First-principles data

crystal & system & theory & q(Cu) (Hirshfeld, reactant 1) [e] & length of the N-N bond of the second reactant that undergoes reaction [Å] & Mayer bond index of the reacting N–N bond of the second reactant & Hirshfeld charge q(N) at the reaction centre of the second reactant [e] \\
\hline
the gas-phase oxidative addition Cu(acac) + N2H4 → Cu(acac)(NH2)2 & acac: acetylacetonate & ωB97X-D3(BJ) & 0.41 & 1.42 & 1.08 & -0.23 \\